According to r2SCAN+D3(BJ), an Ag substitutional on Sn in tin titanium niobium sulfide SnTiNb2S8 [C2, monoclinic] (1 in 4) has a near-Fermi-level density of states (DOS, window half-width ≈ 0.4 eV) of 0.326 states/eV per atom.
According to DFT-PBEsol, CaMgLaAg intermetallic [P4mm, tetragonal] has a near-Fermi-level density of states (DOS, window half-width ≈ 0.4 eV) of 0.842 states/eV per atom.